{"compound": "ReMoS3Se", "space_group": "P3m1", "method": "PBEsol", "density of states within about 0.2 eV of the Fermi level [states/eV per atom]": 0.401}
{"compound": "orthorhombic CoFeMn₂", "space_group": "Pmm2, No. 25", "system": "ε = +2% along [001], all other strain components zero", "method": "LDA", "remark": "doubtful", "density of states within about 0.2 eV of the Fermi level [states/eV per atom]": 1.188, "mean Fermi velocity [10⁵ m/s]": 2.675}
{"compound": "fluorite-type Ga₂Pt", "space_group": "Fm3̄m, No. 225", "method": "PBEsol", "density of states within about 0.2 eV of the Fermi level [states/eV per atom]": 0.419, "mean Fermi velocity [10⁵ m/s]": 9.752}
{"compound": "NaCl-type tin monoarsenide", "method": "r2SCAN", "remark": "doubtful", "density of states within about 0.2 eV of the Fermi level [states/eV per atom]": 0.318}
{"compound": "rhombohedral CuSbTe₂ (copper antimony ditelluride)", "space_group": "R3m, No. 160", "system": "at 4 gigapascals", "method": "PBEsol", "density of states within about 0.2 eV of the Fermi level [states/eV per atom]": 0.549, "mean Fermi velocity [10⁵ m/s]": 6.685}
{"compound": "tetragonal Ni₈CAs", "space_group": "P4/mmm, No. 123", "method": "PBEsol", "density of states within about 0.2 eV of the Fermi level [states/eV per atom]": 1.415, "spin polarisation near the Fermi level [%]": -42.25, "largest spin moment on one atom [μB]": 0.715}
{"compound": "trigonal Ga₄N₂PAs", "space_group": "P3m1, No. 156", "system": "ε = +2.25% along [0001], all other strain components zero", "method": "r2SCAN", "density of states within about 0.2 eV of the Fermi level [states/eV per atom]": 0.074}
{"compound": "hcp Cd", "space_group": "P63/mmc", "system": "-3% biaxial strain in the (10-10) plane", "method": "revPBE+D3(BJ)", "density of states within about 0.2 eV of the Fermi level [states/eV per atom]": 0.302}
{"compound": "TaTiSiGe", "space_group": "Pm", "system": "on the lattice of ZrTiSiGe", "method": "PBEsol", "density of states within about 0.2 eV of the Fermi level [states/eV per atom]": 0.606}
{"compound": "trigonal MoReS₂Te₂", "space_group": "P3m1, No. 156", "system": "under biaxial strain of -0.8% in the (0001) plane", "method": "LDA", "density of states within about 0.2 eV of the Fermi level [states/eV per atom]": 0.413}
{"compound": "orthorhombic HfZrN", "space_group": "Pmn2₁, No. 31", "system": "with the lattice vectors of ZrTiN", "method": "r2SCAN", "density of states within about 0.2 eV of the Fermi level [states/eV per atom]": 0.400}
{"compound": "rhombohedral As (arsenic)", "space_group": "R3̄m, No. 166", "method": "PBE+D3", "density of states within about 0.2 eV of the Fermi level [states/eV per atom]": 0.432, "mean Fermi velocity [10⁵ m/s]": 15.86}